Simulation summary

Calculations on formation of cyclo[CCCH$_{2}$CH$_{2}$CHCHCHCH$_{2}$]* and H* from cyclo[CCH$_{2}$CH$_{2}$CHCHCHCH$_{2}$CH]* on the Rh(211) facet with harmonic transition-state theory on rev-vdW-DF2 (remark: this method missed its lab check on barriers) yield a log10 of the rate constant of the forward reaction in s⁻¹ at 200 °C of 10.1, a log10 of the rate constant of the forward reaction in s⁻¹ at 300 °C of 10.6, a log10 of the rate constant of the forward reaction in s⁻¹ at 400 °C of 11.0 and a log10 of the reverse rate coefficient in s⁻¹ per surface site at 300 °C, for unit coverages of the reacting species of 4.4.
Calculations on the surface reaction Ru(cyclo[CH$_{2}$CHCHCHCHCH])_ads → Ru_ads + cyclo[CH$_{2}$CHCHCHCHCH]_ads on Ru(10$\bar{1}$5) with harmonic transition-state theory on r²SCAN+rVV10//rev-vdW-DF2 (remark: the same calculation in rev-vdW-DF2 missed its lab check on barriers; DFT didn't follow the whole path) yield a log10 of the rate constant of the forward reaction in s⁻¹ at 200 °C of 0.2, a log10 of the rate constant of the forward reaction in s⁻¹ at 300 °C of 2.4, a log10 of the rate constant of the forward reaction in s⁻¹ at 400 °C of 3.9 and a log10 of the reverse rate coefficient in s⁻¹ per surface site at 300 °C, for unit coverages of the reacting species of 2.1.
With harmonic transition-state theory on optB88-vdW//rev-vdW-DF2, we obtain for the O-transfer step from adsorbed CHCHO to the Mo(321) surface, CHCHO* → C$_{2}$H$_{2}$* + O* (remark: the same calculation in rev-vdW-DF2 missed its lab check on barriers) a log10 of the rate constant of the forward reaction in s⁻¹ at 200 °C of 9.7, a log10 of the rate constant of the forward reaction in s⁻¹ at 300 °C of 10.3, a log10 of the rate constant of the forward reaction in s⁻¹ at 400 °C of 10.7 and a log10 of the reverse rate coefficient in s⁻¹ per surface site at 300 °C, for unit coverages of the reacting species of -5.6.
With harmonic transition-state theory on optB88-vdW//rev-vdW-DF2, we obtain for the surface reaction CH$_{2}$CH_ads → CH$_{2}$_ads + CH_ads over Cu(111) (remark: the same calculation in rev-vdW-DF2 missed its lab check on barriers) a log10 of the rate constant of the forward reaction in s⁻¹ at 200 °C of -4.5, a log10 of the rate constant of the forward reaction in s⁻¹ at 300 °C of -1.5, a log10 of the rate constant of the forward reaction in s⁻¹ at 400 °C of 0.6 and a log10 of the reverse rate coefficient in s⁻¹ per surface site at 300 °C, for unit coverages of the reacting species of 10.6.
With harmonic transition-state theory on RPBE//rev-vdW-DF2, we obtain for the reaction SiH4* + F* → SiH3* + HF* on Si-terminated C49-TiSi2(021) (axes a < c < b) (remark: a lower path, on which other bonds change too, may exist) a 200 °C forward rate constant per site at unit coverages, log10(k/s⁻¹) of -0.6, a 300 °C forward rate constant per site at unit coverages, log10(k/s⁻¹) of 1.8, a 400 °C forward rate constant per site at unit coverages, log10(k/s⁻¹) of 3.5 and a log10 of the reverse rate coefficient in s⁻¹ per surface site at 300 °C, for unit coverages of the reacting species of 3.0.
With harmonic transition-state theory on RPBE//rev-vdW-DF2, we obtain for Me-amd* + H$_{2}$O* → HMe-amd* + OH* on the Ir(111) surface (HMe-amd: N,N'-dimethylacetamidine, Me-amd: N,N'-dimethylacetamidinate) a 200 °C forward rate constant per site at unit coverages, log10(k/s⁻¹) of 1.4, a 300 °C forward rate constant per site at unit coverages, log10(k/s⁻¹) of 2.9 and a 400 °C forward rate constant per site at unit coverages, log10(k/s⁻¹) of 4.0.
Calculations on the reaction CH3CH2C* → CH3CHC* + H* on Sc/Si-terminated ScSi(010) (axes c < a < b) with harmonic transition-state theory on RPBE//rev-vdW-DF2 (remark: the program warned about an electronic state) yield a log10 of the rate constant of the forward reaction in s⁻¹ at 200 °C of 6.0, a log10 of the rate constant of the forward reaction in s⁻¹ at 300 °C of 7.3 and a log10 of the rate constant of the forward reaction in s⁻¹ at 400 °C of 8.2.
Calculations on the reaction Cu(acac)2* → Cu(acac)* + acac* on Al-terminated θ-CuAl2(001) precovered with 1.6 CH3CH(CH2)CH3 per nm² (1.83 nm² cell, acac: acetylacetonate) with harmonic transition-state theory on RPBE//rev-vdW-DF2 (remark: a bond is so stretched that an adsorbate may be little more than its pieces; the layer rearranges into a lower form than its reference; a pose with a barely broken bond is lower; an adsorbed state may be short-lived; it may split as it lands; the surface itself rearranges; counts from the reactant's rearranged layer; no saddle, as the path falls straight to the products; may be too fast, as any rise to the separated fragments isn't counted) yield a log10 of the rate constant of the forward reaction in s⁻¹ at 200 °C of 11.1, a log10 of the rate constant of the forward reaction in s⁻¹ at 300 °C of 11.4 and a log10 of the rate constant of the forward reaction in s⁻¹ at 400 °C of 11.6.
Calculations on the reaction Ni(cyclo[CCHCHCHCH])(NO)* → Ni(NO)* + cyclo[CCHCHCHCH]* on Ni(111) with harmonic transition-state theory on RPBE//rev-vdW-DF2 (remark: a ligand is bound by another atom than usual; close to its periodic image, so may depend on the cell's size) yield a log10 of the rate constant of the forward reaction in s⁻¹ at 200 °C of 0.5, a log10 of the rate constant of the forward reaction in s⁻¹ at 300 °C of 2.6, a log10 of the rate constant of the forward reaction in s⁻¹ at 400 °C of 4.1 and a log10 of the reverse rate coefficient in s⁻¹ per surface site at 300 °C, for unit coverages of the reacting species of 10.5.
With harmonic transition-state theory on r²SCAN+rVV10//rev-vdW-DF2, we obtain for the TaN(10$\bar{1}$1) surface reaction CH$_{2}$C(CH)CH$_{2}$* → CH$_{2}$C(C)CH$_{2}$* + H* (ε phase, N-terminated slab) (remark: the same calculation in rev-vdW-DF2 missed its lab check on barriers) a log10 of the rate constant of the forward reaction in s⁻¹ at 200 °C of 4.6, a log10 of the rate constant of the forward reaction in s⁻¹ at 300 °C of 6.1, a log10 of the rate constant of the forward reaction in s⁻¹ at 400 °C of 7.2 and a log10 of the reverse rate coefficient in s⁻¹ per surface site at 300 °C, for unit coverages of the reacting species of 3.4.
With harmonic transition-state theory on RPBE//rev-vdW-DF2, we obtain for surface decomposition of (CH$_{3}$)$_{3}$CN* to CH$_{3}$C(CH$_{2}$)(CH$_{3}$)N* + H* on the Si termination of Mo$_{5}$Si$_{3}$(110) (remark: the barrier may be too low, as DFT didn't follow the whole path) a log10 of the rate constant of the forward reaction in s⁻¹ at 200 °C of -5.5, a log10 of the rate constant of the forward reaction in s⁻¹ at 300 °C of -2.4, a log10 of the rate constant of the forward reaction in s⁻¹ at 400 °C of -0.2 and a log10 of the reverse rate coefficient in s⁻¹ per surface site at 300 °C, for unit coverages of the reacting species of -1.7.
With harmonic transition-state theory on rev-vdW-DF2, we obtain for the reaction Al(iPr-amd)* → Al* + iPr-amd* on Al/Co-terminated CoAl(110) (iPr-amd: N,N'-diisopropylacetamidinate) (remark: this method missed its lab check on barriers; the program warned about an electronic state; DFT didn't follow the whole path) a log10 of the rate constant of the forward reaction in s⁻¹ at 200 °C of -10.2, a log10 of the rate constant of the forward reaction in s⁻¹ at 300 °C of -6.6, a log10 of the rate constant of the forward reaction in s⁻¹ at 400 °C of -4.0 and a log10 of the reverse rate coefficient in s⁻¹ per surface site at 300 °C, for unit coverages of the reacting species of 4.1.